DFT results

C15 GdIr2, Hf dopant on a Gd site, site fraction 1/8 / r2SCAN / DOS near EF (about ±0.4 eV): 0.710 states/eV per atom / spin polarization near EF: 7.86 % / total magnetic moment per cell: 49.44 μB / highest spin moment of any atom: 6.843 μB
spinel Mg2VO4, Na dopant on a Mg site, site fraction 1/8 / HSE06 (remark: doubtful: the cell's symmetry or starting geometry may have kept it from a lower structure) / DOS near EF (about ±0.4 eV): 0.067 states/eV per atom / highest spin moment of any atom: 0.792 μB
monoclinic ScRh6Ga5 (space group No. 12), Ge dopant on a Ga site (site 3 of 3), site fraction 1/15 / HSE12 / DOS near EF (about ±0.4 eV): 0.252 states/eV per atom
trigonal MoMnGaN (space group No. 164), neutral Mo-on-Mn antisite, supercell size: 32 atoms / LDA / DOS near EF (about ±0.4 eV): 0.640 states/eV per atom / spin polarization near EF: -24.16 % / total magnetic moment per cell: 13.73 μB / highest spin moment of any atom: 2.300 μB
D022 NbAl3 (space group I4/mmm), Na substituting for Al (site 2 of 2), 3.7% Na / r2SCAN-L / DOS near EF (about ±0.4 eV): 0.289 states/eV per atom
monoclinic Sr7Ca3 (space group No. 12) / rVV10 / DOS near EF (about ±0.4 eV): 1.354 states/eV per atom
orthorhombic NbPt2 (space group No. 71), Ag dopant on a Nb site, site fraction 1/9 / r2SCAN / DOS near EF (about ±0.4 eV): 0.579 states/eV per atom
orthorhombic SnW2MoS8 (space group No. 25), P dopant on a S site (next to 1 Mo and 2 W), site fraction 1/16 / r2SCAN+D3(BJ) / DOS near EF (about ±0.4 eV): 0.268 states/eV per atom
orthorhombic HfNb2B4 (space group No. 71), C dopant on a B site (9-fold site), site fraction 1/20 / mBEEF / DOS near EF (about ±0.4 eV): 0.192 states/eV per atom
Y3Fe2B2N3 (space group I4/mmm), neutral B vacancy, 50-atom cell / HSE06 / DOS near EF (about ±0.4 eV): 0.180 states/eV per atom / spin polarization near EF: -5.06 % / total magnetic moment per cell: 20.42 μB / highest spin moment of any atom: 2.629 μB
Co2Al2Si (space group P-3m1), Pb substituting for Al, 1 in 12 / r2SCAN+rVV10 / DOS near EF (about ±0.4 eV): 0.553 states/eV per atom
hexagonal HfZr5N6 (space group No. 187) / SG4 / DOS near EF (about ±0.4 eV): 0.256 states/eV per atom